We ran r2SCAN+U, harmonic on K2NiF4-type Sr2FeO4 and found that its lowest optical phonon at Γ (negative if imaginary) by r2SCAN+U is 124 cm⁻¹, its highest phonon at Γ without the LO shift by r2SCAN+U is 563 cm⁻¹, its lowest phonon among the waves that double the cell (negative if imaginary) by r2SCAN+U is -368 cm⁻¹, its most imaginary phonon (negative, or 0 if there is none) by r2SCAN+U is -368 cm⁻¹ and its top of the phonon spectrum by r2SCAN+U is 563 cm⁻¹. When RbCoO2 [#122] is calculated with harmonic phonons (r2SCAN+U, with PBEsol+U's Born charges), the lowest optical phonon at Γ (negative if imaginary) by r2SCAN+U is 84 cm⁻¹, the highest phonon at Γ without the LO shift by r2SCAN+U is 729 cm⁻¹, the lowest phonon among the waves that double the cell (negative if imaginary) by r2SCAN+U is 36 cm⁻¹, the top of the phonon spectrum by r2SCAN+U is 738 cm⁻¹, the mean phonon frequency by r2SCAN+U is 258 cm⁻¹ and the ratio of the lowest phonon gap's upper edge to its lower (1 if there is no gap) by r2SCAN+U is 1.09.